DFT results

Crystal & Space group & System & Method & Remark & Effective mass of electrons [m0] & experiment \\
\hline
RbAsF$_6$ & R$\bar{3}$ & uniaxially strained by -2.4% along [0001], zero transverse strain & DFT (PBE) & - & 1.06 & - \\
SnGeSb$_4$S$_8$ & C2/m & - & rVV10 & - & 0.22 & - \\
GaBN$_2$ & P$\bar{6}$m2 & - & SCAN & - & 0.60 & - \\
GeSe & - & sheet, +0.8% in-plane uniaxial strain perpendicular to the shortest lattice vector & LAK & doubtful: the k-points may have missed a band edge, or a crossing of bands & 0.32 & - \\
Ca$_2$TiGeN$_4$ & I$\bar{4}$ & (001) biaxial strain, ε$_∥$ = -3%, ε$_⊥$ = 0 & DFT (PBE) & - & 0.95 & - \\
B3Sb2As & Imm2 & - & PBEsol+D3(BJ) & - & 0.30 & - \\
In$_2$GaAlO$_6$ & P$\bar{6}$m2 & under 2 GPa & DFT-LDA & - & 0.25 & - \\
WMoS$_2$Se$_2$ & Pm & under biaxial strain of +2% in the (001) plane & rev-vdW-DF2 & - & 0.72 & - \\
CaCdZn$_6$S$_8$ & P$\bar{4}$2m & - & DFT (PBE) & - & 0.18 & - \\
HfZrO4 & P21/m & +0.8% biaxial strain in the (001) plane & DFT (PBEsol) & - & 0.84 & - \\
MgGeO$_3$ & R$\bar{3}$ & with the lattice vectors of MgSiO$_3$ & DFT (PBE) & - & 0.36 & - \\
Sr2Zr2OSe5 & Amm2 & - & DFT (PBE) & - & 0.51 & - \\
SnSi$_2$GeO$_8$ & P$\bar{1}$ & - & mBJ & - & 0.37 & - \\
GaAl$_2$As$_3$ & Imm2 & - & DFT (PBEsol) & doubtful & 0.32 & - \\
MgF$_2$ & P3$_1$21 & - & DFT-LDA & - & 2.50 & - \\
MgZn$_2$O$_3$ & P3m1 & under 12 GPa & r2SCAN meta-GGA & - & 0.26 & - \\
Mo$_2$SSe$_2$Te & P2$_1$/m & under biaxial strain of -1.2% in the (001) plane & vdW-DF-cx & doubtful & 0.61 & - \\
ScN & P63/mmc & - & DFT-LDA & doubtful: the gap is so narrow that the bands may be inverted & 0.31 & - \\
SrHgPBr & Pmm2 & - & revPBE+D3(BJ) & - & 0.30 & - \\
ordered Ge$_{0.125}$Si$_{0.875}$ & R3m & under biaxial strain of -0.8% in the (0001) plane & GFN1-xTB (tight binding) & doubtful: the gap is so narrow that the bands may be inverted & 0.30 & - \\
CaFCl & P4/nmm & under biaxial strain of +0.75% in the (001) plane & DFT-LDA & - & 0.59 & - \\
YSc$_2$In$_2$N$_5$ & Imm2 & under biaxial strain of +1% in the (001) plane & optB88-vdW & - & 0.28 & - \\
Li$_2$PbO$_2$ & C2/c & - & SCAN & - & 0.64 & - \\
ordered W$_{0.5}$Mo$_{0.5}$O$_3$ & P2$_1$ & uniaxially strained by +2.25% along [100], zero transverse strain & r2SCAN meta-GGA & doubtful & 0.54 & - \\
ordered MoSe$_{1.5}$Te$_{0.5}$ & Imm2 & under biaxial strain of -3% in the (010) plane & r²SCAN+rVV10 & doubtful & 0.48 & - \\
ordered GaP$_{0.25}$As$_{0.75}$ & Pc & under biaxial strain of +1% in the (010) plane & DFT (PBEsol) & - & 0.04 & GaP0.25As0.75 (alloy, F-43m): electron mass 0.15 m_e (5.7e+18 carriers per cm³, 300 K, n-type, reflectivity and Faraday rotation) \\
Li$_8$GeO$_6$ & R$\bar{3}$ & with the lattice vectors of Li$_8$SnO$_6$ & DFT (PBE) & - & 0.57 & - \\
Ba$_4$Zr$_3$SnO$_{12}$ & Im$\bar{3}$m & - & DFT (PBE) & - & 0.40 & - \\
In$_3$Al$_3$PAs$_5$ & P3m1 & under biaxial strain of +3% in the (0001) plane & DFT-LDA & - & 0.04 & - \\
ordered Ge$_{0.3125}$Si$_{0.6875}$ & Pm & - & GFN1-xTB (tight binding) & doubtful & 0.38 & - \\
MgZn$_3$Se$_2$Te$_2$ & P3m1 & - & DFT (PBEsol) & - & 0.13 & - \\
HgZn4Se4Te & Imm2 & - & PBE+D3 & - & 0.05 & - \\